{"formula": "Si", "case": "N-vacancy complex (N_Si–V_Si)", "xc": "HSE", "pair binding energy (Fermi level at the valence band maximum, positive means attraction) [eV]": 1.91, "pair binding energy (Fermi level in the middle of the gap, positive means attraction) [eV]": 2.42, "pair binding energy (neutral defects, positive means attraction) [eV]": 2.42}
{"formula": "AlN", "case": "Zr-N pair (Zr_Al–Nᵢ)", "xc": "r²SCAN", "pair binding energy (Zr_Al⁺ + Nᵢ⁺ → (Zr_Al–Nᵢ)²⁺, positive means attraction) [eV]": -0.56, "pair binding energy (Zr_Al⁺ + Nᵢ⁰ → (Zr_Al–Nᵢ)⁺, positive means attraction) [eV]": 0.91, "pair binding energy (Zr_Al⁺ + Nᵢ⁻ → (Zr_Al–Nᵢ)⁰, positive means attraction) [eV]": 1.70, "pair binding energy (Zr_Al⁻ + Nᵢ⁻ → (Zr_Al–Nᵢ)²⁻, positive means attraction) [eV]": 2.94}
{"formula": "alpha-quartz SiO₂", "sg": "No. 154", "case": "vacancy-Li pair (V_Si–Liᵢ)", "xc": "HSE", "remark": "v_Si(-3) may not be converged", "pair binding energy (V_Si³⁻ + Liᵢ⁺ → (V_Si–Liᵢ)²⁻, positive means attraction) [eV]": 5.17}
{"formula": "β-Ga₂O₃", "sg": "No. 12", "case": "N-Zn pair (N_O–Zn_Ga)", "xc": "r²SCAN", "remark": "the host may rearrange around N_O–Zn_Ga(+4)", "pair binding energy (N_O⁴⁺ + Zn_Ga⁰ → (N_O–Zn_Ga)⁴⁺, positive means attraction) [eV]": 1.24}
{"formula": "InGaZnO₄", "sg": "No. 10", "case": "W-vacancy pair (W_In–V_In), an ordered alloy", "xc": "HSE", "pair binding energy (Fermi level at the conduction band minimum, positive means attraction) [eV]": 2.46}
{"formula": "monoclinic ZrO₂", "case": "Ga-La pair (Ga_Zr–La_Zr)", "xc": "PBE0", "pair binding energy (Ga_Zr⁻ + La_Zr⁻ → (Ga_Zr–La_Zr)²⁻, positive means attraction) [eV]": 0.30}
{"formula": "3C-SiC", "case": "carbon divacancy (V_C–V_C)", "xc": "HSE", "pair binding energy (Fermi level at the valence band maximum, positive means attraction) [eV]": -1.38, "pair binding energy (Fermi level in the middle of the gap, positive means attraction) [eV]": -0.14, "pair binding energy (Fermi level at the conduction band minimum, positive means attraction) [eV]": 1.55, "pair binding energy (neutral defects, positive means attraction) [eV]": 1.55}
{"formula": "monoclinic HfO2", "sg": "P21/c", "case": "N on O's site next to interstitial F", "xc": "HSE", "remark": "N_O–F_i(+4) can rearrange into a lower defect; the host may rearrange around N_O–F_i(+4); N_O–F_i can rearrange into a lower defect; the host may rearrange around N_O(+6); N_O(+6) may not be converged; F_i(+1) can rearrange into a lower defect; F_i can rearrange into a lower defect", "pair binding energy (Fermi level at the host's own trapped hole's level, positive means attraction) [eV]": 1.10}
{"formula": "β-Si₃N₄", "case": "O-O pair (Oᵢ–Oᵢ)", "xc": "HSE", "remark": "O_i–O_i can rearrange into a lower defect", "pair binding energy (Oᵢ⁰ + Oᵢ⁰ → (Oᵢ–Oᵢ)⁰, positive means attraction) [eV]": 1.26, "pair binding energy (Oᵢ⁻ + Oᵢ⁰ → (Oᵢ–Oᵢ)⁻, positive means attraction) [eV]": 1.83}
{"formula": "ordered Hf₀.₅Zr₀.₅O₂", "sg": "No. 7", "case": "Sr-H pair (Sr_Hf–Hᵢ), an ordered alloy", "xc": "r²SCAN", "pair binding energy (Sr_Hf²⁻ + Hᵢ⁺ → (Sr_Hf–Hᵢ)⁻, positive means attraction) [eV]": 0.46, "pair binding energy (Sr_Hf²⁻ + Hᵢ⁻ → (Sr_Hf–Hᵢ)³⁻, positive means attraction) [eV]": 0.42}
{"formula": "alpha-quartz GeO₂", "case": "Al-vacancy pair (Al_Ge–V_O)", "xc": "HSE", "pair binding energy (Fermi level in the middle of the gap, positive means attraction) [eV]": 1.19, "pair binding energy (Fermi level at the conduction band minimum, positive means attraction) [eV]": -0.37, "pair binding energy (neutral defects, positive means attraction) [eV]": 1.76}
{"formula": "cubic In₂O₃", "case": "W-Zr pair (W_In–Zr_In)", "xc": "PBE0", "pair binding energy (W_In³⁺ + Zr_In⁺ → (W_In–Zr_In)⁴⁺, positive means attraction) [eV]": -0.90}
{"formula": "BN", "sg": "No. 216", "case": "S-S pair (S_N–S_N)", "xc": "HSE", "pair binding energy (S_N⁺ + S_N⁺ → (S_N–S_N)²⁺, positive means attraction) [eV]": -0.73, "pair binding energy (S_N⁺ + S_N⁺ + 2 e⁻ → (S_N–S_N)⁰, positive means attraction) [eV]": 0.57}
{"formula": "α-Al₂O₃", "case": "C-F pair (C_Al–F_O)", "xc": "PBE0", "remark": "C_Al–F_O(-4) can rearrange into a lower defect; C_Al–F_O(-4) has rearranged away from the named sites; C_Al–F_O(-4) may not be converged; C_Al–F_O can rearrange into a lower defect; the host may rearrange around C_Al(-3)", "pair binding energy (C_Al³⁻ + F_O⁻ → (C_Al–F_O)⁴⁻, positive means attraction) [eV]": 5.59}
{"formula": "GaN", "case": "O-H pair (O_N–Hᵢ)", "xc": "r²SCAN", "pair binding energy (O_N⁺ + Hᵢ⁺ → (O_N–Hᵢ)²⁺, positive means attraction) [eV]": -0.52, "pair binding energy (O_N⁺ + Hᵢ⁻ → (O_N–Hᵢ)⁰, positive means attraction) [eV]": 0.96}
{"formula": "cubic Sc₂O₃", "sg": "No. 206", "case": "Zr-vacancy pair (Zr_Sc–V_Sc)", "xc": "PBE0", "remark": "the host may rearrange around Zr_Sc–v_Sc(+2); the host may rearrange around v_Sc(+1)", "pair binding energy (Zr_Sc⁺ + V_Sc⁺ → (Zr_Sc–V_Sc)²⁺, positive means attraction) [eV]": 0.17}
{"formula": "HfSiO4", "sg": "I41/amd", "case": "P on Si's site next to Y on Hf's site", "xc": "PBE0", "remark": "some electrons of P_Si–Y_Hf(-4) may be the host's own; P_Si–Y_Hf(-4) may not be converged; some electrons of P_Si(-3) may be the host's own", "pair binding energy (P_Si³⁻ + Y_Hf⁻ → (P_Si–Y_Hf)⁴⁻, positive means attraction) [eV]": -0.63}